First-principles data

Calculations on ScAg2Ga (space group F-43m) with DFT-r2SCAN yield a N(EF) of 0.43 per eV per atom. With DFT-r2SCAN, we obtain for Mg4NiBi (space group C2/c) a N(EF) of 0.37 per eV per atom. Calculations on Fe₈PtTa₃ (space group R3m) with DFT-r2SCAN yield a N(EF) of 0.75 per eV per atom. Calculations on B₆Co₁₂Pr (space group R-3m) with DFT-r2SCAN yield a N(EF) of 0.54 per eV per atom. Calculations on K₂Pb₄Ra (space group C2/c) with DFT-r2SCAN yield a N(EF) of 0.15 per eV per atom. With DFT-r2SCAN, we obtain for AgAu₃Sc₂ (space group P4mm) a N(EF) of 0.32 per eV per atom. Calculations on HfMo3Fe8 (space group P3m1) with DFT-r2SCAN yield a N(EF) of 0.63 per eV per atom. With DFT-r2SCAN, we obtain for Ba2Pd4Ge3Bi (space group P-4m2) a N(EF) of 0.51 per eV per atom.